Al3BP4 in P-4m2 was studied in HSE, where its calculated bandgap equals 1.74 eV.

Within DFT-LDA, RuCo2Ag in P3m1 (at 3 GPa) is found to have a calculated bandgap of 0.00 eV.

In2N4ScY in I4/mmm was studied in r²SCAN, where its calculated bandgap equals 0.41 eV.

ordered In0.75Ga0.25P0.75As0.25 in Cm (biaxially strained by +2.4% in the (001) plane, cell otherwise fixed) was studied in DSH, where its calculated bandgap equals 0.87 eV.

Within HSE, SeZn in P3m1 (biaxially strained by +3% in the (0001) plane, cell otherwise fixed) is found to have a calculated bandgap of 2.12 eV. In the lab, unstrained SeZn (cubic, F-43m) shows a band gap of 2.6 eV.

Mg2O3Zn in I4/mmm (uniaxial strain ∥ [001]: -0.8%) was studied in HSEsol, where its calculated bandgap equals 4.24 eV.

SiF4 in I-43m (at 2 GPa) was studied in MVS, where its calculated bandgap equals 9.50 eV.

tetragonal CoFe was studied in HSE, where its calculated bandgap equals 0.00 eV. As measured, CoFe (phase not stated) has a band gap of 0 eV (metallic, no gap).

CuNbO3 in C2/m (-2% (001) biaxial strain) was studied in r2SCANh, where its calculated bandgap equals 2.11 eV. In the lab, unstrained CuNbO3 (monoclinic, C2/m) shows a band gap of 2.0 eV.

Within HSE, Cd3SSeTe in Imm2 is found to have a calculated bandgap of 1.40 eV.

Within HSE, ordered Cd0.6Zn0.4Se0.2Te0.8 in R3m is found to have a calculated bandgap of 1.36 eV.

Within SG4, AlF5K2 in P4/mmm is found to have a calculated bandgap of 6.67 eV.